1. Si dangling bond with three C neighbors and an added Cl atom near the polar 4H-SiC/SiO2 interface in model 3, d = 0.7 Å into 4H-SiC, interface 1: SiO2/Si-face 4H-SiC(0001): r²SCAN (remark: one site in one model; shallow levels aren't counted; a lower structure may be missing; its depth differs with its charge) charge state stable throughout the bandgap of 4H-SiC 0.00 e